DFT results

r2SCAN+rVV10 run on GeSb (R3m) finished: D_calc = 5.518 g cm⁻³, ⟨dNN⟩ = 2.553 Å, a-axis length = 4.077 Å, c lattice constant = 24.39 Å, ⟨d⟩ from the Ge site to its 4 NNs = 2.604 Å